compound & space group & case & theory & volume per atom [Å³ per atom] \\
\hline
tetragonal AlGeO$_6$Ta & P4$_2$nm, tetragonal & +3% [001] uniaxial strain & r2SCAN & 10.1 \\